Simulation summary

formula & symmetry & functional & remark & E_form [eV atom⁻¹] \\
\hline
hexagonal CaCu₂Al₃ & P6/mmm & PBEsol & - & -0.33 \\
trigonal ReSSe & P3̄m1 & LDA+SOC & doubtful: it includes the strain energy of another functional's geometry & -0.22 \\
Mg2HgSTe2 & Imm2 & LDA & - & -0.72 \\
trigonal Fe₂Co₃Si & P3̄m1 & optB88-vdW & doubtful: it includes the strain energy of another functional's geometry & -0.19 \\
CrRu2Sn & R-3m & PBEsol & - & -0.04 \\
trigonal Sn₃Hg₂PbS₆ & P3̄1m & PET-MAD-S 1.6 (machine-learned potential) & - & -0.32 \\
CaLaTi4Ir6 & I4/mmm & LAK & doubtful: it includes the strain energy of another functional's geometry & -0.90 \\
Mo2TaSi3 & Amm2 & RPA@r²SCAN & - & -0.12 \\
orthorhombic Pb₃ZnS₄ & Amm2 & PBEsol & - & -0.47 \\
tetragonal Sr₂CaSbCl₃ & P4/mmm & PBEsol+D3 & - & -2.10 \\
CsCdP & P63/mmc & PBEsol+D3(BJ) & - & -0.33 \\
trigonal BaCa₂As₂ & P3̄m1 & r2SCAN & - & -1.42 \\
tetragonal HfZrSn₂S₈ & I4̄m2 & rev-vdW-DF2 & - & -0.94 \\
cubic MgLa₃O & Pm3̄m & MACE-MPA-0 (machine-learned potential) & - & -1.24 \\
rhombohedral KMg₄P₃ & R3̄m & PBEsol & - & -0.64 \\
tetragonal Mn₂Sn & I4/mmm & PET-OMat-S (machine-learned potential) & - & 0.18 \\